DFT results

At the isotropic Eliashberg theory in PBEsol level, ThCoSn (space group P-62m) shows a superconducting temperature by isotropic Eliashberg theory of 0.0 K. According to isotropic Eliashberg theory in PBEsol, the Mn-Ru compound MnRu$_2$ (space group Cmcm, #63) has a superconducting temperature by isotropic Eliashberg theory of 2.3 K.